[DFT-HSE06] orthorhombic ordered Ba₀.₅Sr₀.₅Ni₂ (Immm) (remark: doubtful: the average over energy may be far from the value at the Fermi level itself, and can even change the other way): N(E) within ~0.2 eV of EF = 0.286 states/eV per atom
[DFT-PBEsol] trigonal SrMgS₂O₈ (P3̄m1) (remark: without LO-TO splitting): ω_max(Γ) = 1184 1/cm